Computed values

When an M-phase (P21/c) Hf0.5Zr0.5O2 (111) film with 5 layers of metal ions and vacuum on both sides (1 NH3 adsorbed on each side of the slab per 49 Å² cell, alternating Hf and Zr cation planes) is calculated with LDA on r2SCAN+rVV10 geometries (remark: not checked against measurements), the surface formation energy (mean of both faces, relative to the crystal and free NH3 at 0 K) is 0.98 J/m², the relative energy ΔE taking the bulk m-phase (P21/c) and isolated NH3 at 0 K as zero is 299.7 meV per cation and the adsorption energy per NH3 relative to the bare film (negative if favorable) is -1.829 eV. We ran PBE0-D3(BJ)//ωB97X-D3(BJ) on the gas-phase addition Ta((CH3)3CN)(N(CH3)2)3 + CH3OH → Ta((CH3)3CNH)(N(CH3)2)3(CH3O) (remark: not checked against measurements) and found that its enthalpy change from reactants to products at 298 K is -101.3 kJ mol⁻¹.